FeIr2Al4 (I4/mmm), on the lattice of FeCo2Al4 / WC / density of states within about 0.2 eV of the Fermi level 0.243 states/eV per atom / largest spin moment on one atom 0.000 μB
Nb2Mo3 (No. 12) / rev-vdW-DF2 / density of states within about 0.2 eV of the Fermi level 0.585 states/eV per atom
Au5In2Sb2 (P-3m1) / WC (remark: doubtful) / density of states within about 0.2 eV of the Fermi level 0.392 states/eV per atom
CoNiV2Sb4 (No. 164), +1.5% biaxial strain in the (0001) plane, other dimensions held / r²SCAN (remark: doubtful: the average over energy may be far from the value at the Fermi level itself, and can even change the other way) / density of states within about 0.2 eV of the Fermi level 0.776 states/eV per atom
CoIrPt4 (Cmmm) / GGA-PBEsol / density of states within about 0.2 eV of the Fermi level 1.133 states/eV per atom / spin polarisation near the Fermi level -18.16 % / largest spin moment on one atom 1.936 μB / magnetocrystalline anisotropy (positive for an easy axis) -0.759 meV/atom / magnetocrystalline anisotropy per volume (positive for an easy axis) -8.558 MJ/m³ / orbital moment of the most magnetic element 0.025 μB
NbIrGa5 (P4/mmm) / HSE12s / density of states within about 0.2 eV of the Fermi level 0.346 states/eV per atom
NbNi7 (No. 225), on the lattice of NbRh7 / TM / density of states within about 0.2 eV of the Fermi level 1.141 states/eV per atom / spin polarisation near the Fermi level -74.61 % / largest spin moment on one atom 0.993 μB
Nb3Co (P4/mmm), on the lattice of Nb3Ru / r²SCAN / density of states within about 0.2 eV of the Fermi level 0.743 states/eV per atom / mean Fermi velocity 4.847 10⁵ m/s / spin polarisation near the Fermi level 23.12 % / largest spin moment on one atom 1.621 μB
WTa2S4Se2 (P-6m2) / r2SCAN-L / density of states within about 0.2 eV of the Fermi level 0.602 states/eV per atom
Mo2Al3 (No. 139), at 6 GPa / r²SCAN / density of states within about 0.2 eV of the Fermi level 0.480 states/eV per atom
SrNiCoSn2 (No. 129), +1% biaxial strain in the (001) plane / DFT-LDA / density of states within about 0.2 eV of the Fermi level 0.852 states/eV per atom
SbNiF6 (No. 148), at 3 GPa / SOGGA / density of states within about 0.2 eV of the Fermi level 0.311 states/eV per atom / spin polarisation near the Fermi level -69.91 % / largest spin moment on one atom 1.470 μB